DFT results

crystal, system, theory, Cu-O bond length to the leaving ligand in the reactant [Å], total Wiberg-Mayer bond order to the leaving ligand, q_Bader(leaving ligand) in the reactant [e], "vertical bond dissociation energy, electronic energy only [kJ mol⁻¹]"
gas-phase reaction Cu(hfac)2 → Cu(hfac) + hfac, hfac: hexafluoroacetylacetonato, PBE0-D3(BJ), 1.911, 0.57, -0.64, 385